DFT results

[r²SCAN] beta-gallium oxide, K_{Ga} center, q = -2, 6-fold coordinated Ga site, host Ga–O bond lengths 1.94–2.07 Å (remark: such values missed their lab check, which had only other elements): gallium 2p initial-state chemical shift in binding energy, referenced to the perfect lattice and averaged over the 2 atoms in the lower-valued of 2 distinct sets lying 3.1 Å from the centre of the defect = -0.89 eV, average initial-state Ga 2p core-level shift (CLS, binding-energy scale) from pristine bulk for 2 atoms in the shell 3.1 Å from the defect center, higher in value of the shell's 2 environments = -0.72 eV, gallium 2p initial-state chemical shift in binding energy, referenced to the perfect lattice and averaged over the 2 atoms in the lower-valued of 2 distinct sets lying 3.3 Å from the centre of the defect = -0.81 eV, Ga 2p BE shift vs. defect-free bulk in the initial-state approximation (single atom 3.3 Å from the defect centre, higher-valued of 2 environments at this distance) = -0.67 eV, Ga 2p core-electron binding energy shift ΔCEBE referenced to defect-free bulk (initial-state model, mean of 2 atoms at a distance of 3.4 Å from the defect centre) = -0.90 eV
[r²SCAN] zincblende gallium arsenide (F-43m), Be_{Ga}–S_{As} pair, charge state 0 (remark: such values missed their lab check, which had only other elements; one k-point can split like atoms by about 0.3 eV): Ga 2p core-electron binding energy shift ΔCEBE referenced to defect-free bulk (initial-state model, mean of 3 atoms at a distance of 3.1 Å from the defect centre) = 0.50 eV, Ga 2p core-electron binding energy shift ΔCEBE referenced to defect-free bulk (initial-state model, mean of 6 atoms at a distance of 4.1 Å from the defect centre) = -0.07 eV, Ga 2p core-electron binding energy shift ΔCEBE referenced to defect-free bulk (initial-state model, mean of 2 atoms at a distance of 5.0 Å from the defect centre) = -0.05 eV
[r²SCAN] wurtzite gallium nitride (P63mc), Cd_{Ga}–Sc_{Ga} pair, charge state -1 (remark: such values missed their lab check, which had only other elements): initial-state chemical shift of the gallium 2p binding energy for one atom 2.8 Å from the centre of the defect, referenced to the perfect lattice = -0.53 eV, initial-state chemical shift of the gallium 2p binding energy for one atom 3.6 Å from the centre of the defect, referenced to the perfect lattice = -0.48 eV, initial-state chemical shift of the gallium 2p binding energy for one atom 4.0 Å from the centre of the defect, referenced to the perfect lattice = -0.27 eV, initial-state chemical shift of the gallium 2p binding energy for one atom 4.1 Å from the centre of the defect, referenced to the perfect lattice = -0.46 eV, initial-state Ga 2p BE shift vs. pristine bulk (one atom at 4.6 Å from the defect center, lower-valued of 2 distinct environments there) = -0.44 eV, average initial-state Ga 2p core-level shift (CLS, binding-energy scale) from pristine bulk for 2 atoms in the shell 4.6 Å from the defect center, higher in value of the shell's 2 environments = -0.25 eV